DFT results

Formula, Functional, Remark, "Energy barrier for penetration through the sheet from above, measured from the landing site [eV]", "out-of-plane diffusion barrier across the sheet from the bottom side, from the landing site [eV]"
V single atom on defective free-standing 1H-WS2 monolayer with a four-atom vacancy (1 W + 3 neighbouring S) cut from the upper side, r2SCAN+rVV10, "not checked against measurements; the atom falls into the opening, which then holds it; a hop in from further out wasn't calculated; leaving the opening costs more", 0.00, 0.00